Simulation summary

compound	space group	theory	hole effective mass mh* harmonically averaged over directions [m_0]	isotropic shear modulus μ (Hill approximation) [GPa]	E_VRH [GPa]	elastic stiffness c11 [GPa]	elastic stiffness c12 [GPa]
KTlBr2	P-3m1	DFT-PBE	1.196	6.50	16.97	19.83	10.88